r²SCAN+rVV10 run on single Ti atom adsorbed on Ag(110) finished: distance to the nearest Ag atom (at the easiest hop's saddle) = 2.69 Å, height above the clean surface's outermost atom (at the easiest hop's saddle) = 1.02 Å, Bader charge (at the easiest hop's saddle) = 1.03 e, magnitude of its Hirshfeld spin moment (at the easiest hop's saddle) = 2.02 μB